Calculated properties

formula & space group & theory & frequency of the lowest Γ-point optical mode (negative values denote imaginary frequencies) [cm-1] \\
\hline
HfPdAl & F$\bar{4}$3m & optB88-vdW & 163.8 \\
PtCo2Ni & P4/mmm & MACE-MPA-0 (machine-learned potential) & 112.7 \\
Cu$_5$HgSbO$_6$ & P$\bar{3}$1c & SevenNet-0 (machine-learned potential) & 38.08 \\
PbCaTa$_2$O$_6$ & I$\bar{4}$2m & MACE-MPA-0 (machine-learned potential) & -80.07 \\